Computed values

CoPdMnNi (P3m1), 3 + 3 superlattice by GGA-PBEsol (remark: doubtful) => volume per atom 11.6 Å³ per atom
SnS2 (I-42d) by r²SCAN => volume per atom 28.8 Å³ per atom